Calculated properties

At the LAK on r2SCAN geometries level, an O atom (bonded to 4 In; 3.62 Å from the defect) at an O vacancy holding one H (charge +1; as H on metal; the missing O was bonded to 1 In and 2 Zn; nearest metals Zn at 1.5 Å, Zn at 1.6 Å, In at 2.5 Å, Ga at 2.9 Å and Zn at 3.4 Å) in a-InGaZnO4 at a low density of 5.53 g/cm³ (remark: such values missed their lab check; a learned potential made the glass) shows an oxygen-17 quadrupolar coupling C_Q of 3.02 MHz.